When SnHgSe2 (space group Pmmn) is calculated with optPBE-vdW, the 589 nm reflectivity is 55.16 %, the 589 nm refractive index is 4.362, the 193 nm refractive index is 1.292 and the k (193 nm) is 1.600.